Calculated properties

r2SCAN meta-GGA predicts that WGe2 (I4/mmm) (at 1.5 GPa) has a V/N of 15 Å^3/atom. GW (G0W0@PBE) gives Al2PAs (R3m) (-1.5% uniaxial strain along [1-100]) a computed minimum direct band gap of 2.897 eV. SCAN predicts that Pt$_6$TiSi$_6$ (P6/mmm) (at 10 GPa) has a degree of spin polarisation around E$_F$ of 7.64 % and a max. atomic spin moment m$_s$ of 0.583 Bohr magnetons. SCAN gives Ti$_2$LaSbO$_6$ (Cm) a mean density of states in a window of roughly ±0.2 eV centred on E$_F$ of 0.110 states/eV per atom.